Calculated properties

Compound & Space group & System & Functional & Computed band gap [eV] & experimental value \\
\hline
YPdIn & P-62m & no spin & r²SCAN & 0.00 & - \\
TlIn3Al8P12 & P1 & - & DD-RSH-CAM with spin-orbit coupling & 2.41 & - \\
Ta2Co & I4/mcm & - & r²SCAN & 0.00 & band gap 0 eV (C16, a metal, no gap) \\
GdCuSb2 & P4/nmm & - & r²SCAN & 0.00 & - \\
Rb2MnF8 & Pnma & - & HSE & 2.10 & - \\
RhTaO4 & I41md & - & HSE & 2.73 & - \\
Ba4Ag4Si2Te9 & Pbam & - & HSE & 0.97 & - \\
CuC3N7H4 & P-1 & - & r2SCAN+rVV10 & 0.92 & - \\
LuSc15In32O72 & P3 & - & r²SCAN & 3.02 & - \\
Ti3Hg3O & Fd-3m & - & r2SCAN+rVV10 & 0.00 & - \\
Ba8AlRh7F40 & P-1 & - & HSE & 2.74 & - \\
Ca23CrSn4O32 & P2/m & - & r2SCANh & 1.85 & - \\
MgCdTeSe & R3m & - & HSE & 1.80 & - \\
Li2Mo3S4 & P1 & start: r²SCAN & GW (G0W0@r2SCAN) & 2.00 & - \\
Zn7ReO8(O2)4 & P1 & - & HSE & 2.03 & - \\
La2PbTe & P4/mmm & - & HSE & 0.00 & - \\
Nb54P & P4/mmm & no spin & r²SCAN & 0.00 & - \\
Mg3ZnTe4 & I-42m & - & DD-RSH-CAM with spin-orbit coupling & 3.32 & - \\
In7GaP8 & F-43m & - & DD-RSH-CAM with spin-orbit coupling & 1.42 & - \\
Y3CoO6 & Cmc21 & - & HSE & 3.31 & - \\
Ag2TeS3 & Cc & - & DD-r2SCANH with spin-orbit coupling & 1.94 & - \\
orthorhombic AgInS2 & - & - & evGW0 & 1.81 & band gap 1.96 eV (orthorhombic, single crystal) \\
Bi4MnFe3O12 & P1 & - & HSE & 2.64 & - \\
Ga2AsSe & P4/mmm & - & r²SCAN & 0.00 & - \\
MgHg2Cd2Se5 & I-4m2 & - & G0W0 with spin-orbit coupling & 0.98 & - \\
CaGdTh(PO4)3 & P1 & - & HSE & 6.68 & - \\
CuGe2Sb3 & Cc & - & HSE & 0.00 & - \\
MgCdZn2S4 & I-42m & - & G0W0 with spin-orbit coupling & 3.70 & - \\
Nb5Sn & P-3m1 & - & r²SCAN & 0.00 & - \\
Ba24Cr7O44(SeO4) & Cm & - & HSE & 1.87 & - \\
InTaO4 & Cmcm & - & HSE & 4.69 & - \\
Ba16MnSc7Mo8O48 & Fm-3m & - & r2SCAN+U & 0.60 & - \\